First-principles data

[r2SCAN+D4] Sb24BAs7S48 (space group Cm): mean atomic volume = 24.3 Å^3/atom
[r²SCAN] Pd4Ca3As4 (space group Immm): E_form = -0.96 eV/atom
[r²SCAN] Ag2Ga2SeS3 (space group C2), (11-1) surface: surface formation energy = 0.43 J/m2
[the study of doping limits (r2SCAN, against HSE06's band edges)] WSb2O6 (space group P-1): n-type doping limit (E_CBM − EF) = -0.32 eV, p-type doping limit above the VBM = 0.96 eV, minimum of the electron and hole doping limits = -0.32 eV